Computed values

CuMg4As3 [P-6m2] by DFT (PBE) -> V/N 21.9 Å³/atom